Calculated properties

Calculations on CuBe<sub>2</sub>Cl<sub>6</sub> (space group #15) with r2SCAN+U+rVV10 yield a field gradient Vzz (Cu) of -12.4 ×10²¹ V/m², a field gradient's asymmetry (Cu) of 0.08, a quadrupole coupling size (Cu) of 65.7 MHz, a highest NQR line (Cu) of 32.9 MHz, a field gradient Vzz (Be) of 0.064 ×10²¹ V/m² and a field gradient's asymmetry (Be) of 0.97.

With r²SCAN, we obtain for Hf<sub>4</sub>FeCo<sub>3</sub> (space group #139) a plasma frequency of 4.11 eV, a rms Fermi velocity of 4.99 ×10⁵ m/s, a resistivity times mean free path of 15.3 ×10⁻¹⁶ Ω m², a lowest plasma frequency of 4.05 eV, a highest plasma frequency of 4.14 eV and a resistivity times mean free path along best axis of 15.0 ×10⁻¹⁶ Ω m².

Calculations on ThCo2Ge2 (space group I4/mmm) with r²SCAN yield a site moments (Th) of -0.05 μB and a site moments (Co) of 0.99 μB.

With r²SCAN, we obtain for BaRh2Ga3 (space group Cmcm) a states at the Fermi level per eV per atom of its element (Ba 5d) of 0.44, a states at the Fermi level per eV per atom of its element (Rh 4d) of 0.42, a states at the Fermi level per eV per atom of its element (Ga 4s) of 0.029 and a states at the Fermi level per eV per atom of its element (Ga 4p) of 0.28.

Calculations on CaMnO<sub>2</sub> (space group #59) with r2SCAN+U yield an elastic constant (C11) of 252 GPa, an elastic constant (C12) of 81.4 GPa, an elastic constant (C13) of 84.3 GPa, an elastic constant (C22) of 227 GPa, an elastic constant (C23) of 80.5 GPa and an elastic constant (C33) of 249 GPa.

Calculations on Li3Fe(CO3)(PO4) (space group P21/m) with r2SCAN+U yield a formation energy of -2.21 eV per atom.

Calculations on K<sub>2</sub>TlBr<sub>3</sub> (space group #71) with r2SCAN+rVV10 yield an energy above hull of 11 meV/atom, a cohesive energy of 3.07 eV/atom, a density of 4.09 g/cm³ and a formation energy with spin-orbit coupling of -1.597 eV/atom.

Calculations on the 121Sb Mössbauer spectrum of YBi2SbO8 (space group Cmmm) with r²SCAN yield an isomer shift against InSb (Sb) of 7.47 mm/s, a quadrupole coupling (Sb) of 2.13 mm/s, a field gradient Vzz (Sb) of -4.86 ×10²¹ V/m² and a field gradient's asymmetry (Sb) of 0.21.

Calculations on K<sub>6</sub>Po<sub>2</sub>O (space group #164) with r2SCAN+rVV10 yield a volume of 33.5 Å³ per atom.

With r²SCAN, we obtain for Cr<sub>6</sub>GaSi (space group #200) an interband ε2 (3 eV) of 23 and an interband ε2 (5 eV) of 11.

With HSE06, we obtain for lanthanum manganese oxide (space group #167) a sizes of the largest moments within atomic spheres (Mn) of 3.52 μB. When LaMnO3 (orthorhombic, Pnma) is measured, the ordered moment is 3.7 μB (for Mn, 4.2 K).

With r2SCAN+U shifted to the HSE06 gap, we obtain for BaFeCr<sub>2</sub>O<sub>8</sub> (space group #12) a computed onset above band gap of 0.20 eV, an onset of direct absorption at 10 per μm of 1.37 eV, a direct absorption at 589 nm of 0.00 per μm and an efficiency of an ideal solar cell 0.5 μm thick by direct absorption of 19.6 %.

Calculations on LaGdS<sub>3</sub> (space group #62) with r²SCAN yield a Curie Weiss temperature of -6.3 K.

Calculations on C<sub>3</sub>H<sub>8</sub>N<sub>2</sub>O (space group #14) with r2SCAN+rVV10 yield a distance to the next valence band of 0.00 eV.

With r2SCAN+U, we obtain for CoGa<sub>2</sub>F<sub>9</sub> (space group #12) an electrons per atom (filled shells, F 2p) of 5.6 and a band centre from the valence band top (filled shells, F 2p) of -2.07 eV.

Calculations on Na3O7Si2Tm (space group P6_3) with HSE06 (remark: 4f levels left out) yield a computed least direct gap of 5.79 eV.

With r2SCAN+rVV10, we obtain for Ac(SH)S (space group #14) a formation energy of -1.57 eV per atom.

Calculations on HgBeSe<sub>2</sub> (space group #33) with r²SCAN yield a mean Bader basin volume (Hg) of 25.2 Å³, a mean Bader basin volume (Be) of 2.4 Å³ and a mean Bader basin volume (Se) of 31.0 Å³.

Calculations on BaCu8Zn4 (space group I4/mmm) with r²SCAN yield a states at the Fermi level of 0.45 per eV per atom.

With r2SCAN+rVV10, we obtain for AgICl5 (space group P-1) a mean Bader charge (Ag) of 0.84 e, a mean Bader charge (I) of 1.16 e and a mean Bader charge (Cl) of -0.40 e.

Calculations on ordered FeI<sub>2.5</sub>Br<sub>0.5</sub> (space group #1) with HSE06 yield a computed least direct gap of 2.02 eV and a computed band gap with spin-orbit coupling of 1.73 eV.

Calculations on CaMg<sub>14</sub>NiO<sub>16</sub> (space group #47) with r2SCAN+U yield a volume of 9.6 Å³ per atom.

Calculations on phosphoryl nitride (space group #1) with r²SCAN yield an energy above hull of 17 meV/atom, a cohesive energy of 4.94 eV/atom and a density of 2.71 g/cm³.

With r²SCAN, we obtain for Ba<sub>2</sub>Zn<sub>3</sub>SnGe<sub>4</sub> (space group #115) (remark: metallic, and in good metals electrons carry most of the heat) a bulk over shear modulus of 2.06, a longitudinal sound speed of 3.81 km/s, a transverse sound speed of 2.07 km/s, a mean sound speed of 2.31 km/s, a Debye temperature of 241 K and a minimum lattice thermal conductivity of 0.54 W/(m K).

Calculations on RbAg<sub>2</sub>F<sub>7</sub> (space group #15) with r²SCAN yield an energy above hull of 0.0 meV/atom, a cohesive energy of 2.88 eV/atom and a density of 4.37 g/cm³.

Calculations on ordered SrTe<sub>0.5</sub>S<sub>0.5</sub> (space group #166) with r2SCAN+rVV10 yield an electrons per atom (filled shells, Te 5s) of 1.8, a band centre from the valence band top (filled shells, Te 5s) of -9.71 eV, an electrons per atom (filled shells, Te 5p) of 5.4, a band centre from the valence band top (filled shells, Te 5p) of -1.26 eV, an electrons per atom (filled shells, S 3p) of 5.4 and a band centre from the valence band top (filled shells, S 3p) of -2.06 eV.

With r2SCAN+rVV10, we obtain for CrSbTe<sub>3</sub> (space group #62) an electron density of states mass of 2.7 m_e, an effective density of conduction states at 300 K of 1.1e+20 per cm³, a distance to the next conduction band of its spin of 0.01 eV, a hole mass of 0.80 m_e, a hole density of states mass of 0.76 m_e and an effective density of valence states at 300 K of 1.7e+19 per cm³.

With r²SCAN, we obtain for Ti<sub>2</sub>Ru<sub>4</sub>Ga<sub>3</sub> (space group #164) a colour CIELAB (L*) of 81, a colour CIELAB (a*) of -1, a colour CIELAB (b*) of 3 and a colour CIELAB (C*) of 3.

Calculations on RbCuHfTe2S (space group Cmcm) with r2SCAN+rVV10 yield an energy above hull of 29 meV/atom, a cohesive energy of 4.36 eV/atom, a density of 6.38 g/cm³ and a formation energy with spin-orbit coupling of -1.067 eV/atom.

With r²SCAN, we obtain for Sc<sub>2</sub>Ir<sub>5</sub>AlSi<sub>2</sub> (space group #127) a unscreened plasma energy of free electrons of 4.45 eV, a least unscreened plasma energy over polarisations of 1.77 eV, a lowest plasmon of 20.26 eV, a sunlight absorbed by an opaque piece of 44 %, a daylight through a 10 nm film of 29 % and a width of hyperbolic range of 0.37 eV.

Calculations on LiSn(PO<sub>4</sub>)(OH) (space group #2) with r2SCAN shifted to the HSE06 gap yield an onset of direct absorption at 1 per μm of 4.17 eV, a computed onset above band gap of 0.24 eV, an onset of direct absorption at 10 per μm of 4.23 eV, a direct absorption at 589 nm of 0.00 per μm and an efficiency of an ideal solar cell 0.5 μm thick by direct absorption of 0.0 %.

Calculations on C<sub>3</sub>H<sub>9</sub>Br<sub>3</sub>P<sub>2</sub> (space group #14) with r2SCAN+rVV10 yield a gap slope with pressure of 5.9 meV/GPa, a computed gap slope with log volume of -0.07 eV, a computed least direct gap slope with log volume of -0.17 eV and a hydrostatic bulk modulus of 11.5 GPa.